formula & space group & method & result \\
\hline
indium chromium fluoride In2CrF5 & P-1, no. 2 & r2SCAN+U & energy above hull 9 meV/atom; density 4.73 g/cm³ \\
niobium chromium phosphide NbCr2P & Cmcm, no. 63 & r2SCAN meta-GGA & states at the Fermi level per eV per atom of its element (Nb 4d) 0.68; states at the Fermi level per eV per atom of its element (Cr 3d) 0.65; states at the Fermi level per eV per atom of its element (P 3p) 0.063 \\
intermetallic MgAgGa6 & Cmmm, no. 65 & r2SCAN meta-GGA & width of hyperbolic range 0.00 eV; mean interband ε2 from 800 to 2500 nm 95 \\
ZnFeGaO4 & Imma & r2SCAN+U & shear modulus 80.6 GPa; Young's modulus 212 GPa; Poisson ratio 0.31; density 5.73 g/cm³; hydrostatic bulk modulus 190 GPa; universal anisotropy index 0.58 \\
C4H2O4N2 & P2_1/c, no. 14 & r2SCAN+rVV10 & elastic constant (C44) 17.2 GPa; elastic constant (C55) 10.5 GPa; elastic constant (C66) 37.8 GPa; elastic constant (C15) 4.4 GPa; elastic constant (C25) -4.9 GPa; elastic constant (C35) -0.2 GPa \\
Zr3NiIr2In2Al & Amm2 & r2SCAN meta-GGA & absorption of a small sphere in water (400 to 700 nm) 12 μm²/μm³; absorption of a small sphere in water (700 to 1350 nm) 3.9 μm²/μm³ \\
intermetallic YScAu & Pnma, no. 62 & r2SCAN meta-GGA & elastic constant (C44) 49.2 GPa; elastic constant (C55) 12.5 GPa; elastic constant (C66) 39.5 GPa \\
yttrium magnesium sulfide Y2MgS3 & I4/mmm, no. 139 & r2SCAN meta-GGA & wavelength (dip in reflectance) 580 nm; reflectance (dip in reflectance) 38 % \\
NiAu2Zn5 & I4/mmm & r2SCAN meta-GGA & volume 14.1 Å³/atom \\
YAl & Cmcm & r2SCAN meta-GGA & unscreened plasma energy of free electrons 3.24 eV; least unscreened plasma energy over polarisations 2.67 eV; lowest plasmon 13.12 eV; plasmonic quality −ε1/ε2 at 633 nm 0.19; sunlight absorbed by an opaque piece 49 %; daylight through a 10 nm film 40 % \\
intermetallic Co2FeAl & P4/mmm, no. 123 & r2SCAN meta-GGA & states at the Fermi level 0.21 per eV per atom \\
BiC2Ti3 & P6_3/mmc, no. 194 & r2SCAN meta-GGA & interband ε2 (3 eV) 15; interband ε2 (5 eV) 11 \\